Compound; Space group; System; Method; Remark; Result
hexagonal SrMgGa₄(112̄0) surface; No. 187; 6.6 Å thick film; HSE06; doubtful: it includes the strain energy of another functional's geometry; surface energy γ 0.70 J m⁻²
monoclinic CaY₃Ni₈; No. 8; Co atom occupying a Ni lattice site (Co_Ni) (site 3 of 4), 1-in-24 replacement; r2SCAN; -; "density of states N(E) averaged over approximately EF ± 0.4 eV 0.736 states/eV per atom; spin polarization ratio near the Fermi energy -12.95 %; total magnetization of the cell 2.552 μB; largest on-site spin moment 1.681 μB"
tetragonal Ba₂Pt₃ZnSi₄; No. 115; neutral B interstitial (Bᵢ), periodic cell with 30 atoms; PBEsol; -; density of states N(E) averaged over approximately EF ± 0.4 eV 0.436 states/eV per atom
stannite Cu₂HgGeTe₄(1 0 0) surface; -; 9.2 Å thick film; HSE06; -; IP 5.14 eV
cubic Fe₃ZnC; No. 221; Ga atom occupying a Zn lattice site (Ga_Zn), 1-in-8 replacement; PBEsol; -; "density of states N(E) averaged over approximately EF ± 0.4 eV 0.841 states/eV per atom; spin polarization ratio near the Fermi energy -44.33 %; total magnetization of the cell 31.11 μB; largest on-site spin moment 1.341 μB"
tetragonal Hf₄MnRh₃; No. 123; -; r2SCAN; -; "density of states N(E) averaged over approximately EF ± 0.2 eV 0.575 states/eV per atom; G_VRH 56.66 GPa; aggregate Young's modulus Y (VRH) 154.3 GPa; elastic constant C11 239.7 GPa; elastic constant C12 177.2 GPa; elastic constant C13 136.1 GPa"
tetragonal BaPd₂P; No. 141; neutral C interstitial (Cᵢ), periodic cell with 32 atoms; r2SCAN; -; density of states N(E) averaged over approximately EF ± 0.4 eV 0.298 states/eV per atom
tetragonal GeSiO₄(0 0 1) surface; No. 113; 5.6 Å thick film; LDA; -; electron affinity χ 5.36 eV
orthorhombic WMoRuNi; No. 25; -; r2SCAN; -; density of states N(E) averaged over approximately EF ± 0.4 eV 0.932 states/eV per atom
Zn2SnSiAs4; I-42m; (100) surface, 11.4 Å film; r2SCAN; -; surface energy γ 0.85 J m⁻²
monoclinic Ga₂AlB₂P₅; No. 8; -; r2SCAN; -; mean atomic volume 16.5 Å3/atom
AlB2-type tantalum diboride(101̄1) surface; No. 191; 12.4 Å thick film; HISS; -; density of states N(E) averaged over approximately EF ± 0.2 eV 0.174 states/eV per atom
rock-salt americium phosphide(1 1 0) surface; -; 11.9 Å thick film; PBEsol+D4; -; workfunction 3.24 eV
CaNbBi2O8; Cmmm; (010) surface, 10.7 Å film; r2SCAN; -; surface energy γ 0.61 J m⁻²
trigonal HfZr₃S₇Se; No. 156; Sc atom occupying a Zr lattice site (Sc_Zr) (site 1 of 3), 1-in-9 replacement; HSE06+D3(BJ); doubtful; computed widest gap in the density of states around EF 1.055 eV
trigonal Hf₃C₂N; No. 164; -; r2SCAN; -; density of states N(E) averaged over approximately EF ± 0.4 eV 0.144 states/eV per atom
tetragonal Ta₄NiP(1 0 1) surface; No. 124; 5.7 Å thick film; HSEsol; -; workfunction 4.22 eV
tetragonal TaFePd₁₄; No. 123; -; PBEsol; -; "density of states N(E) averaged over approximately EF ± 0.4 eV 1.027 states/eV per atom; spin polarization ratio near the Fermi energy -10.05 %; largest on-site spin moment 3.308 μB"
tetragonal LaRhPF; No. 129; -; SevenNet-l3i5 (machine-learned potential); without LO-TO splitting; maximum zone-center phonon frequency (no LO-TO splitting) 292 cm^-1
tetragonal PdNi₇; No. 123; Pt atom occupying a Ni lattice site (Pt_Ni) (site 3 of 4), 7.14% Pt-doped; BEEF-vdW; -; "density of states N(E) averaged over approximately EF ± 0.4 eV 1.441 states/eV per atom; spin polarization ratio near the Fermi energy -64.68 %; total magnetization of the cell 9.067 μB; largest on-site spin moment 0.690 μB"
trigonal Mg₆La₃Zn₃AsP₈; No. 150; far configuration; mBEEF; doubtful: it includes the strain energy of another functional's geometry; defect–defect interaction energy (negative if attractive) 0.006 eV
tetragonal Cu₄O₃; No. 141; Cr atom occupying a Cu lattice site (Cr_Cu) (2-fold site), 1-in-16 replacement; r²SCAN+rVV10; doubtful: differences from other cells or methods may come from unequal k-meshes, smearings or other settings; largest on-site spin moment 3.271 μB
Ti2TaMo3; P3m1; (11-20) surface, 4.5 Å film; HSE06; doubtful: it includes the strain energy of another functional's geometry; surface energy γ 2.69 J m⁻²
cubic Sc₂Pd; No. 227; -; LDA; doubtful: it includes the strain energy of another functional's geometry; formation energy per atom -0.65 eV atom⁻¹
VOF2; Pnn2; N substituting for O, 1 in 8; LDA; -; "total magnetization of the cell 7 μB; largest on-site spin moment 1.120 μB"
Tl2PtCl5Br; I4mm; -; r²SCAN+rVV10; -; formation energy per atom -1.01 eV atom⁻¹
monoclinic SnGe₁₁; No. 6; Sb atom occupying a Ge lattice site (Sb_Ge) (site 1 of 11), 1-in-44 replacement; WC; doubtful: it includes the strain energy of another functional's geometry; substitutional energy 0.49 eV
Hf3AuGa3; C2/m; (100) surface, 9.6 Å film; PET-OMat-S (machine-learned potential); -; surface energy γ 1.53 J m⁻²
orthorhombic LaScC(0 1 0) surface; No. 59; 13.7 Å thick film; vdW-DF3-opt1; -; density of states N(E) averaged over approximately EF ± 0.2 eV 1.014 states/eV per atom
monoclinic Sc₆Bi₃Te₂S; No. 12; -; r2SCAN; -; "aggregate shear-wave velocity VS 2.452 km s⁻¹; θD from the mean sound velocity 277.9 K"
monoclinic Sc₃Cd₂InO₈; No. 8; -; PBEsol; -; "G_VRH 34.76 GPa; aggregate Young's modulus Y (VRH) 96.65 GPa; Poisson's ratio νH in the Hill approximation 0.390"
monoclinic PbSnSSe; No. 6; 2D sheet, layer count 1; rVV10; -; computed Eg (direct) 1.067 eV